{"formula": "Ta2N", "sg": "P-31m", "case": "vacancy-mediated molybdenum diffusion, Ta-substitutional, in a pair with V_Ta, rich limits at Δμi = 0 or zero vacancy formation energy, whichever is reached first, without other compounds", "xc": "optB86b-vdW on r2SCAN geometries", "remark": "the same calculation in r2SCAN missed its lab check; diffusion in real samples may be far faster", "diffusion activation energy at the equilibrium vacancy concentration under Ta-rich conditions [eV]": 5.99, "diffusion activation energy at the equilibrium vacancy concentration under N-rich conditions [eV]": 4.44}
{"formula": "CuAl2", "sg": "I4/mcm", "case": "W migration by the vacancy mechanism, on Al's site, paired with a vacancy of Al, rich limits set by the pure elements or spontaneous vacancies, ignoring other compounds", "xc": "optB86b-vdW on r2SCAN geometries", "remark": "the same calculation in r2SCAN missed its lab check; diffusion in real samples may be far faster", "diffusion activation energy at the equilibrium vacancy concentration under Cu-rich conditions [eV]": 2.03, "diffusion activation energy at the equilibrium vacancy concentration under Al-rich conditions [eV]": 2.27}
{"formula": "Ta", "sg": "Im-3m", "case": "vacancy-mediated tantalum self-diffusion, diffusion of a constituent element", "xc": "RPBE on r2SCAN geometries", "diffusion activation energy at the equilibrium vacancy concentration [eV]": 3.66}
{"formula": "NiSi", "sg": "Pnma", "case": "Co migration by the vacancy mechanism, on Si's site, paired with a vacancy of Si, axes b < a < c, rich limits set by the pure elements or spontaneous vacancies, ignoring other compounds", "xc": "RPBE on r2SCAN geometries", "remark": "the same calculation in r2SCAN missed its lab check; an upper bound; diffusion in real samples may be far faster", "diffusion activation energy at the equilibrium vacancy concentration under Ni-rich conditions [eV]": 1.52, "diffusion activation energy at the equilibrium vacancy concentration under Si-rich conditions [eV]": 2.45}
{"formula": "Al3Sc", "sg": "Pm-3m", "case": "Cu migration by the vacancy mechanism, on Al's site, paired with a vacancy of Al, rich limits set by the pure elements or spontaneous vacancies, ignoring other compounds", "xc": "optB86b-vdW on r2SCAN geometries", "remark": "the same calculation in r2SCAN missed its lab check; diffusion in real samples may be far faster", "diffusion activation energy at the equilibrium vacancy concentration under Al-rich conditions [eV]": 2.58, "diffusion activation energy at the equilibrium vacancy concentration under Sc-rich conditions [eV]": 1.94}
{"formula": "Ti", "sg": "P63/mmc", "case": "Mo migration by the vacancy mechanism, on Ti's site, paired with a vacancy of Ti", "xc": "RPBE on r2SCAN geometries", "remark": "the same calculation in r2SCAN missed its lab check on differences between solutes; a lower path may be missing", "diffusion activation energy at the equilibrium vacancy concentration [eV]": 2.35, "extrinsic diffusion activation energy (fixed vacancy concentration) [eV]": 0.26}
{"formula": "NbN", "sg": "P-6m2", "case": "vacancy-mediated copper diffusion, Nb-substitutional, in a pair with V_Nb, rich limits at Δμi = 0 or zero vacancy formation energy, whichever is reached first, without other compounds", "xc": "PBEsol on r2SCAN geometries", "remark": "the same calculation in r2SCAN missed its lab check; diffusion in real samples may be far faster", "diffusion activation energy at the equilibrium vacancy concentration under Nb-rich conditions [eV]": 5.71, "diffusion activation energy at the equilibrium vacancy concentration under N-rich conditions [eV]": 3.04}
{"formula": "TaC", "sg": "Fm-3m", "case": "vacancy-mediated silver diffusion, Ta-substitutional, in a pair with V_Ta, rich limits at Δμi = 0 or zero vacancy formation energy, whichever is reached first, without other compounds", "xc": "PBEsol on r2SCAN geometries", "remark": "the same calculation in r2SCAN missed its lab check; diffusion in real samples may be far faster", "diffusion activation energy at the equilibrium vacancy concentration under Ta-rich conditions [eV]": 7.89, "diffusion activation energy at the equilibrium vacancy concentration under C-rich conditions [eV]": 7.46}
{"formula": "RuAl", "sg": "Pm-3m", "case": "vacancy-mediated nickel diffusion, Ru-substitutional, in a pair with V_Ru, rich limits at Δμi = 0 or zero vacancy formation energy, whichever is reached first, without other compounds", "xc": "RPBE on r2SCAN geometries", "remark": "the same calculation in r2SCAN missed its lab check; diffusion in real samples may be far faster", "diffusion activation energy at the equilibrium vacancy concentration under Ru-rich conditions [eV]": 3.70, "diffusion activation energy at the equilibrium vacancy concentration under Al-rich conditions [eV]": 2.43}
{"formula": "W", "sg": "Pm-3n", "case": "Ru migration by the vacancy mechanism, on W's site, paired with a vacancy of W", "xc": "optB86b-vdW on r2SCAN geometries", "remark": "the same calculation in r2SCAN missed its lab check on differences between solutes", "diffusion activation energy at the equilibrium vacancy concentration [eV]": 6.40, "extrinsic diffusion activation energy (fixed vacancy concentration) [eV]": 2.79}
{"formula": "ZrB2", "sg": "P6/mmm", "case": "vacancy-mediated tungsten diffusion, Zr-substitutional, in a pair with V_Zr, rich limits at Δμi = 0 or zero vacancy formation energy, whichever is reached first, without other compounds", "xc": "DFT-r2SCAN", "remark": "this method missed its lab check; may not be converged with the cell's size; diffusion in real samples may be far faster", "diffusion activation energy at the equilibrium vacancy concentration under Zr-rich conditions [eV]": 11.25, "diffusion activation energy at the equilibrium vacancy concentration under B-rich conditions [eV]": 8.05}
{"formula": "Ti2AlC", "sg": "P63/mmc", "case": "vacancy-mediated ruthenium diffusion, replacing aluminum, with an aluminum-site vacancy as its partner", "xc": "DFT-r2SCAN", "remark": "this method missed its lab check; a lower path may be missing; diffusion in real samples may be far faster", "diffusion activation energy at the equilibrium vacancy concentration, bulk Al reference [eV]": 3.64}
{"formula": "VN", "sg": "P-6m2", "case": "Ru migration by the vacancy mechanism, on V's site, paired with a vacancy of V, rich limits set by the pure elements or spontaneous vacancies, ignoring other compounds", "xc": "DFT-r2SCAN", "remark": "this method missed its lab check; diffusion in real samples may be far faster", "diffusion activation energy at the equilibrium vacancy concentration under V-rich conditions [eV]": 6.96, "diffusion activation energy at the equilibrium vacancy concentration under N-rich conditions [eV]": 4.25}
{"formula": "ZrN", "sg": "Fm-3m", "case": "Cu migration by the vacancy mechanism, on N's site, paired with a vacancy of N, rich limits set by the pure elements or spontaneous vacancies, ignoring other compounds", "xc": "RPBE on r2SCAN geometries", "remark": "the same calculation in r2SCAN missed its lab check; diffusion in real samples may be far faster", "diffusion activation energy at the equilibrium vacancy concentration under Zr-rich conditions [eV]": 2.73, "diffusion activation energy at the equilibrium vacancy concentration under N-rich conditions [eV]": 4.70}
{"formula": "HfN", "sg": "Fm-3m", "case": "Zn migration by the vacancy mechanism, on Hf's site, paired with a vacancy of Hf, rich limits set by the pure elements or spontaneous vacancies, ignoring other compounds", "xc": "optB86b-vdW on r2SCAN geometries", "remark": "the same calculation in r2SCAN missed its lab check; diffusion in real samples may be far faster", "diffusion activation energy at the equilibrium vacancy concentration under Hf-rich conditions [eV]": 5.39, "diffusion activation energy at the equilibrium vacancy concentration under N-rich conditions [eV]": 3.73}
{"formula": "Ti2N", "sg": "P42/mnm", "case": "vacancy-mediated tantalum diffusion, Ti-substitutional, in a pair with V_Ti, rich limits at Δμi = 0 or zero vacancy formation energy, whichever is reached first, without other compounds", "xc": "RPBE on r2SCAN geometries", "remark": "the same calculation in r2SCAN missed its lab check; diffusion in real samples may be far faster", "diffusion activation energy at the equilibrium vacancy concentration under Ti-rich conditions [eV]": 6.28, "diffusion activation energy at the equilibrium vacancy concentration under N-rich conditions [eV]": 4.50}
{"formula": "Ta4N3", "sg": "I4/mmm", "case": "vacancy-mediated aluminum diffusion, on the Ta site next to a vacancy of Ta, ordered alloy, rich-limit μ from the elements or from spontaneous vacancy formation, ignoring other compounds", "xc": "PBEsol on r2SCAN geometries", "remark": "the same calculation in r2SCAN missed its lab check; diffusion in real samples may be far faster", "diffusion activation energy at the equilibrium vacancy concentration under Ta-rich conditions [eV]": 4.67, "diffusion activation energy at the equilibrium vacancy concentration under N-rich conditions [eV]": 3.67}
{"formula": "TiTaN2", "sg": "I41/amd", "case": "vacancy-mediated nickel diffusion, alloy with ordered site occupancy, diffusing atom at a N lattice site, forming a pair with a missing N atom", "xc": "PBEsol on r2SCAN geometries", "remark": "the same calculation in r2SCAN missed its lab check; diffusion in real samples may be far faster", "equilibrium-vacancy diffusion activation energy with the chemical potential set by N2 [eV]": 4.82}
{"formula": "Ru", "sg": "P63/mmc", "case": "vacancy-mediated sodium diffusion, replacing ruthenium, with a ruthenium-site vacancy as its partner", "xc": "PBEsol on r2SCAN geometries", "remark": "the same calculation in r2SCAN missed its lab check on differences between solutes", "diffusion activation energy at the equilibrium vacancy concentration [eV]": 4.84, "extrinsic diffusion activation energy (fixed vacancy concentration) [eV]": 1.80}
{"formula": "WC", "sg": "P-6m2", "case": "vacancy-mediated tungsten self-diffusion, self-diffusion, chemical potentials bounded by the elemental phases or spontaneous vacancy formation, competing compounds not considered", "xc": "DFT-r2SCAN", "remark": "this method missed its lab check; diffusion in real samples may be far faster", "diffusion activation energy at the equilibrium vacancy concentration under W-rich conditions [eV]": 10.52, "diffusion activation energy at the equilibrium vacancy concentration under C-rich conditions [eV]": 10.06}
{"formula": "Ti3SiC2", "sg": "P63/mmc", "case": "W migration by the vacancy mechanism, on Si's site, paired with a vacancy of Si", "xc": "RPBE on r2SCAN geometries", "remark": "the same calculation in r2SCAN missed its lab check; diffusion in real samples may be far faster", "diffusion activation energy at the equilibrium vacancy concentration, bulk Si reference [eV]": 3.04}
{"formula": "CoSi2", "sg": "Fm-3m", "case": "vacancy-mediated copper diffusion, Si-substitutional, in a pair with V_Si, rich limits at Δμi = 0 or zero vacancy formation energy, whichever is reached first, without other compounds", "xc": "PBEsol on r2SCAN geometries", "remark": "the same calculation in r2SCAN missed its lab check; a structure wasn't relaxed in its final electronic state; diffusion in real samples may be far faster", "diffusion activation energy at the equilibrium vacancy concentration under Co-rich conditions [eV]": 3.00, "diffusion activation energy at the equilibrium vacancy concentration under Si-rich conditions [eV]": 3.87}
{"formula": "TiC", "sg": "Fm-3m", "case": "vacancy-mediated cobalt diffusion, Ti-substitutional, in a pair with V_Ti, rich limits at Δμi = 0 or zero vacancy formation energy, whichever is reached first, without other compounds", "xc": "RPBE on r2SCAN geometries", "remark": "the same calculation in r2SCAN missed its lab check; an upper bound; a lower path may be missing; diffusion in real samples may be far faster", "diffusion activation energy at the equilibrium vacancy concentration under Ti-rich conditions [eV]": 8.63, "diffusion activation energy at the equilibrium vacancy concentration under C-rich conditions [eV]": 8.13}
{"formula": "Re", "sg": "P63/mmc", "case": "vacancy-mediated molybdenum diffusion, replacing rhenium, with a rhenium-site vacancy as its partner", "xc": "RPBE on r2SCAN geometries", "remark": "the same calculation in r2SCAN missed its lab check on differences between solutes", "diffusion activation energy at the equilibrium vacancy concentration [eV]": 4.57, "extrinsic diffusion activation energy (fixed vacancy concentration) [eV]": 1.45}